{"compound": "monoclinic chromium hafnium vanadium carbide (Cr₄HfVC₄)", "space_group": "C2/m", "method": "DFT-PBE", "calculated band gap [eV]": 0.0}
{"compound": "1T-HfSe₂", "space_group": "P3̄m1", "system": "biaxial ε∥ = -1.5%, (0001) plane", "method": "DFT (LDA)", "lowest optical phonon at the zone centre (negative if imaginary) [cm⁻¹]": 105.2}
{"compound": "4H-SrMnO₃", "system": "under biaxial strain of -4.5% in the (0001) plane, other dimensions fixed", "method": "CHGNet 0.3.0 (machine-learned potential)", "remark": "not the ground state", "energy relative to the unstrained cell [meV/atom]": 41.31, "mean in-plane stress, positive in tension [GPa]": -14.11}
{"compound": "h-BN", "system": "-1% uniaxial strain parallel to [112̄0]", "method": "rev-vdW-DF2", "mean transverse strain [%]": 0.084}